r2SCAN+rVV10 run on KNa2BiF6 (R3) finished: volume = 15.6 Å³/atom